First-principles data

| crystal | space group | system | functional | remark | diffusion activation energy at constant vacancy concentration [eV] |
|---|---|---|---|---|---|
| zirconium nitride | Fm-3m | Be diffusion by exchange with a vacancy, substitutional on the N site, paired with V_N | PBEsol on r2SCAN geometries | the same calculation in r2SCAN missed its lab check | 2.92 |
| vanadium nitride | P-6m2 | Sn diffusion by exchange with a vacancy, substitutional on the N site, paired with V_N | optB86b-vdW on r2SCAN geometries | the same calculation in r2SCAN missed its lab check; a structure wasn't relaxed in its final electronic state; an upper bound | 2.86 |
| platinum dialuminide | Fm-3m | Ni diffusion by exchange with a vacancy, substitutional on the Al site, paired with V_Al | r2SCAN | this method missed its lab check | 0.94 |
| niobium nitride | P-6m2 | Cr diffusion by exchange with a vacancy, substitutional on the Nb site, paired with V_Nb | optB86b-vdW on r2SCAN geometries | the same calculation in r2SCAN missed its lab check | 2.87 |
| trimolybdenum silicide | Pm-3n | Ge diffusion by exchange with a vacancy, substitutional on the Mo site, paired with V_Mo | PBEsol on r2SCAN geometries | the same calculation in r2SCAN missed its lab check; an upper bound | 1.65 |
| Ti2CN | I41/amd | Ir migration by the vacancy mechanism, an ordered alloy, on Ti's site, paired with a vacancy of Ti | PBEsol on r2SCAN geometries | the same calculation in r2SCAN missed its lab check | 3.89 |
| titanium disilicide | Fddd | K diffusion by exchange with a vacancy, on the Si sublattice, in a pair with one Si vacancy, cell setting with a < b < c | RPBE on r2SCAN geometries | the same calculation in r2SCAN missed its lab check | 0.26 |
| diniobium nitride | P-31m | Na diffusion by exchange with a vacancy, substitutional on the Nb site, paired with V_Nb | PBEsol on r2SCAN geometries | the same calculation in r2SCAN missed its lab check | 3.31 |
| Ir-Al compound IrAl | Pm-3m | Si diffusion by exchange with a vacancy, substitutional on the Al site, paired with V_Al | r2SCAN | this method missed its lab check; the ideal crystal is unstable in this method; an upper bound | 2.20 |
| dimolybdenum carbide | Pbcn | Mg diffusion by exchange with a vacancy, on the Mo site, paired with a V_Mo, axes a < c < b | optB86b-vdW on r2SCAN geometries | the same calculation in r2SCAN missed its lab check | 2.60 |
| Ru-Al compound Ru2Al3 | I4/mmm | Pt diffusion by exchange with a vacancy, initial configuration Pt on Al site plus V(Al), ground-state pair has Pt shifted to the Ru site | RPBE on r2SCAN geometries | the same calculation in r2SCAN missed its lab check; an upper bound | 0.66 |
| TaN | P-62m | Mg migration by the vacancy mechanism, on Ta's site, paired with a vacancy of Ta | RPBE on r2SCAN geometries | the same calculation in r2SCAN missed its lab check; may not be converged with the cell's size | 4.16 |